DFT-PBEsol run on ZrGaZn2 in I4/mmm, no. 139 finished: V/N = 16.5 Å^3/atom